Calculated properties

bilayer of SnSSe (S-Sn-Se from the bottom) in AbC BaC stacking, anion positions in capital letters, lowest atomic plane first by r2SCAN+rVV10 (remark: not checked against measurements) -> calculated band gap E_g 1.08 eV
nonpolar orthorhombic Pbcn polymorph of HfO₂ at cation fractions of 6.25% Al and 3.12% W, zero stress, one Hf₂₉Al₂WO₆₄ special quasirandom structure (SQS) by HSE06 on r2SCAN+rVV10 geometries (remark: not checked against measurements) -> calculated band gap E_g (counting any defect levels) 4.33 eV
polar orthorhombic (Pca21) Hf0.75Zr0.25O2 with Gd on 6.25% of the cation sites and compensating vacancies on 1.56% of the O sites, stress-free, one quasi-random Hf23Zr7Gd2O63 cell, uniform polarization reversal through the tetragonal structure by HSE06 on r2SCAN+rVV10 geometries (remark: the tetragonal structure is distorted; 4f levels left out) -> calculated band gap E_g (at the transition state) 5.48 eV
Hf₀.₅Zr₀.₅O₂, tetragonal, S.G. P42/nmc, cation sites 6.25% Y and 3.12% W, zero stress, one Zr₁₅Hf₁₄Y₂WO₆₄ special quasirandom structure (SQS) by HSE (remark: not checked against measurements) -> calculated band gap E_g (counting any defect levels) 4.49 eV
a (110) superlattice of rock-salt MgO and ZnO, 1 and 1 cation planes in turn, stress-free, space group P4/mmm by DFT-LDA (remark: not checked against measurements) -> calculated band gap E_g 1.80 eV
polar orthorhombic HfO₂ (space group Pca2_1) with 6.25% of the cations replaced by Y and 3.12% by W, zero stress, one Hf₂₉Y₂WO₆₄ SQS supercell, best unconstrained minimum-energy path found for switching 32 f.u. by HSE06 on r2SCAN+rVV10 geometries -> calculated band gap E_g (at the transition state) 4.50 eV
Hf₀.₅Zr₀.₅O₂:Ba (6.25 cat%) in the monoclinic P21/c phase with compensating V_O on 3.12% of sites, epitaxial constraint: polar phase (001), biaxial strain 0%, orientation of lowest energy for this phase, 1 SQS, Hf₁₅Zr₁₅Ba₂O₆₂ by r2SCAN+rVV10 (remark: not checked against measurements) -> calculated band gap E_g (counting any defect levels) 4.36 eV
an SnS-type monolayer of SnSiSSe (Si and S above, Sn and Se below), relaxed from a polar start by GGA-PBEsol (remark: not checked against measurements; another form is lower than the polar one) -> calculated band gap E_g 0.58 eV
single-layer In₂O₃ with an α-In₂Se₃-type structure, optimized from a polar initial structure, lower metal tetrahedrally and upper metal octahedrally coordinated by PBEsol with spin-orbit coupling (remark: not checked against measurements; another form is lower than the polar one) -> calculated band gap E_g 0.36 eV
a bilayer of MoSSe (S-Mo-Se from the bottom) on MoSSe (Se-Mo-S from the bottom) in AbA BcB stacking, at -2% biaxial strain, sites lettered from the bottom, anions in capitals by DFT-LDA (remark: not checked against measurements) -> calculated band gap E_g 0.87 eV
nonpolar orthorhombic Pbcn polymorph of ZrO₂ at cation fractions of 6.25% Ba and 12.5% Ta, zero stress, one Zr₂₆Ta₄Ba₂O₆₄ special quasirandom structure (SQS) by r²SCAN (remark: not checked against measurements) -> calculated band gap E_g (counting any defect levels) 4.14 eV
Ca5 O13 Sn4 (No. 36) by DD-PBE0 on r2SCAN+rVV10 geometries -> calculated band gap E_g 4.95 eV
polar o-phase HfO₂ (Pca2_1) doped with La on 6.25% of cation sites, with 1.56% of the O sites vacant for charge compensation and a further 1.56% vacant uncompensated, zero pressure, single Hf₃₀La₂O₆₂ SQS realization, uniform (no nucleation or domain walls) switching through the tetragonal phase by HSE06 on r2SCAN+rVV10 geometries (remark: the tetragonal structure is distorted) -> calculated band gap E_g (at the transition state) 1.67 eV
(Ca, Sn)-codoped w-AlN with Ca on 8.33% and Sn on 8.33% of cation sites, zero external stress, single Al₄₀Ca₄Sn₄N₄₈ SQS cell, concerted ferroelectric switching via layered hexagonal geometry by HSE06 on r2SCAN+rVV10 geometries -> calculated band gap E_g (at the transition state) 3.19 eV
monoclinic (P21/c) HfO2 with Ca on 6.25% of the cation sites and W on 6.25% of the cation sites, stress-free, one quasi-random Hf28Ca2W2O64 cell by HSE06 on r2SCAN+rVV10 geometries (remark: not checked against measurements) -> calculated band gap E_g (counting any defect levels) 3.84 eV
tetragonal (P42/nmc) ZrO2 with Tb on 18.8% of the cation sites and compensating vacancies on 4.69% of the O sites, stress-free, one quasi-random Zr26Tb6O61 cell by HSE06 on r2SCAN+rVV10 geometries (remark: not checked against measurements; nearer to cubic than to tetragonal; 4f levels left out) -> calculated band gap E_g (counting any defect levels) 5.40 eV
HfO₂:(Al,H) in the polar Pca2₁ phase, 3.12% cation-site Al and 1.56% anion-site H, stress-free, one Hf₃₁AlO₆₃H SQS, homogeneous ferroelectric reversal, oxygen shifting across the cation planes via the Pbcm phase by HSE06 on r2SCAN+rVV10 geometries -> calculated band gap E_g (at the transition state) 5.85 eV
ferroelectric HfO₂ (space group Pca2_1) doped with lanthanum at 12.5% of the cation sites in clusters of neighboring atoms and compensated by vacancies at 3.12% of the oxygen sites, relaxed lattice, Hf₂₈La₄O₆₂ simulation cell by HSE06 on r2SCAN+rVV10 geometries (remark: not checked against measurements; the polar phase is strongly distorted) -> calculated band gap E_g (counting any defect levels) 5.72 eV
polar orthorhombic ZrO₂ (space group Pca2_1) with 6.25% of the cations replaced by Y and 6.25% by V, zero stress, one Zr₂₈Y₂V₂O₆₄ special quasirandom structure (SQS) by HSE06 on r2SCAN+rVV10 geometries (remark: not checked against measurements) -> calculated band gap E_g (counting any defect levels) 3.40 eV
ZrO₂ in the polar orthorhombic Pca2_1 phase, epitaxially strained to the (011) plane of the polar phase at -2% biaxial strain, in its own lowest-energy orientation by HSE06 on r2SCAN+rVV10 geometries (remark: not checked against measurements) -> calculated band gap E_g 5.58 eV
layered hexagonal AlN co-doped with 16.7 cat% Mg and 16.7 cat% Ti, held flat, wz (0001) in-plane lattice, ε_∥ = -2%, 1 SQS, Al₃₂Mg₈Ti₈N₄₈ by HSE06 on r2SCAN+rVV10 geometries (remark: this method missed its lab check) -> calculated band gap E_g (counting any defect levels) 1.52 eV
a bilayer of GaSe-type GaInSe2 (Se-In-Ga-Se from the bottom) on SnSe2 in AbC AbbA stacking, sites lettered from the bottom, anions in capitals, strained to a common lattice by rev-vdW-DF2 (remark: not checked against measurements) -> calculated band gap E_g 0.59 eV
wurtzite AlN carrying Si on the cation sublattice at 4.17% site occupancy and C on the anion sublattice at 4.17% site occupancy, zero external stress, single Al₄₆Si₂C₂N₄₆ SQS cell, concerted ferroelectric switching via layered hexagonal geometry by HSE06 on r2SCAN+rVV10 geometries -> calculated band gap E_g (at the transition state) 4.49 eV
ferroelectric orthorhombic Hf₀.₅Zr₀.₅O₂ (space group Pca21) with 1.56% of the anion sites occupied by N and 1.56% by F, stress-free cell, one SQS of composition Hf₁₆Zr₁₆O₆₂NF, uniform +P to -P reversal, polar ↔ spacer layers by HSE06 on r2SCAN+rVV10 geometries (remark: another path to the same state is lower) -> calculated band gap E_g (at the transition state) 5.50 eV